First-principles data

crystal  symmetry  functional  result
CsScUS5  Cmcm  r2SCAN+rVV10  energy offset ΔE to the next same-spin valence band 0.01 eV
cubic Rb₂PaUS₆ (rubidium protactinium uranium sulfide)  Fm-3m, No. 225  r2SCAN+rVV10  energy offset ΔE to the next same-spin valence band 0.00 eV
GdSb2O4I  P4/mmm  r2SCAN  energy offset ΔE to the next same-spin valence band 0.00 eV
monoclinic CaNiNpO₆ (calcium nickel neptunium oxide)  C2/c, No. 15  r2SCAN+U  energy offset ΔE to the next same-spin valence band 0.01 eV
orthorhombic LiNiPtO₄ (lithium nickel platinum oxide)  Imma, No. 74  r2SCAN+U  energy offset ΔE to the next same-spin valence band 0.05 eV
triclinic PbFeBrCl₄  P-1, No. 2  r2SCAN+U+rVV10  energy offset ΔE to the next same-spin valence band 0.00 eV
NiRhNbO6  P42nm  r2SCAN+U  energy offset ΔE to the next same-spin valence band 0.05 eV
trigonal CsKUCl₆ (cesium potassium uranium chloride)  P-31c, No. 163  r2SCAN+U  energy offset ΔE to the next same-spin valence band 0.00 eV; E_VBM − E_VBM(opposite spin) 1.57 eV
monoclinic Na₈Cu₅O₁₀ (sodium copper oxide)  Cm, No. 8  r2SCAN  energy offset ΔE to the next same-spin valence band 0.00 eV
monoclinic KCuGaF₆ (potassium copper gallium fluoride)  P2₁/c, No. 14  r2SCAN  energy offset ΔE to the next same-spin valence band 0.00 eV
monoclinic LaAmBr₄ (lanthanum americium bromide)  C2/c, No. 15  r2SCAN+rVV10  energy offset ΔE to the next same-spin valence band 0.00 eV
monoclinic Na₂MnUN₄ (sodium manganese uranium nitride)  P2/m, No. 10  r2SCAN  energy offset ΔE to the next same-spin valence band 0.08 eV
monoclinic Y₂NiTiO₆ (yttrium nickel titanium oxide)  P2₁/c, No. 14  r2SCAN+U  energy offset ΔE to the next same-spin valence band 0.00 eV
trigonal Mn₂GeI₆  P-31m, No. 162  r2SCAN+U+rVV10  energy offset ΔE to the next same-spin valence band 0.16 eV
monoclinic CsK₂TiF₆ (cesium potassium titanium fluoride)  P2₁/c, No. 14  r2SCAN+U  energy offset ΔE to the next same-spin valence band 0.00 eV
Sr2Ag3RuO6  C2/m  r2SCAN  energy offset ΔE to the next same-spin valence band 0.01 eV
rhombohedral NaRa₃RuO₆ (sodium radium ruthenium oxide)  R-3c, No. 167  r2SCAN  energy offset ΔE to the next same-spin valence band 0.00 eV
monoclinic KAgCoCl₅ (potassium silver cobalt chloride)  C2/c, No. 15  r2SCAN+U+rVV10  energy offset ΔE to the next same-spin valence band 0.00 eV
tetragonal GaNbVO₆ (gallium niobium vanadium oxide)  P4₂nm, No. 102  r2SCAN+U  energy offset ΔE to the next same-spin valence band 0.00 eV
monoclinic SnMo(PO₄)₂  C2/m, No. 12  r2SCAN+U  energy offset ΔE to the next same-spin valence band 0.23 eV
monoclinic Mn₅SnO₈ (manganese tin oxide)  C2, No. 5  r2SCAN+U  energy offset ΔE to the next same-spin valence band 0.05 eV
monoclinic K₃Ac₂PuSe₆ (potassium actinium plutonium selenide)  C2/m, No. 12  r2SCAN+rVV10  energy offset ΔE to the next same-spin valence band 0.11 eV; E_VBM − E_VBM(opposite spin) 1.07 eV
rhombohedral Ba₃Mn₂IrO₉ (barium manganese iridium oxide)  R-3m, No. 166  r2SCAN+U  energy offset ΔE to the next same-spin valence band 0.00 eV
Y2TiTe4  C2/m  r2SCAN+rVV10  energy offset ΔE to the next same-spin valence band 0.32 eV
rhombohedral Co₃Sb₄O₆F₆  R3, No. 146  r2SCAN+U  energy offset ΔE to the next same-spin valence band 0.00 eV
NaCa2PuF8  I4/mmm  r2SCAN  energy offset ΔE to the next same-spin valence band 0.26 eV
trigonal MnThI₆ (manganese thorium iodide)  P-31m, No. 162  r2SCAN+U+rVV10  energy offset ΔE to the next same-spin valence band 0.02 eV
rhombohedral SrU(BO₃)₂  R-3, No. 148  r2SCAN+U  energy offset ΔE to the next same-spin valence band 0.11 eV; E_VBM − E_VBM(opposite spin) 2.04 eV
LaCuO3  R-3c  r2SCAN  energy offset ΔE to the next same-spin valence band 0.01 eV
monoclinic SrCuCoF₆ (strontium copper cobalt fluoride)  C2, No. 5  r2SCAN+U  energy offset ΔE to the next same-spin valence band 0.19 eV
tetragonal EuBi₂O₄Br  P4/mmm, No. 123  r2SCAN  energy offset ΔE to the next same-spin valence band 0.00 eV
orthorhombic lithium cobalt silicate  Pmn2₁, No. 31  r2SCAN+U  energy offset ΔE to the next same-spin valence band 0.03 eV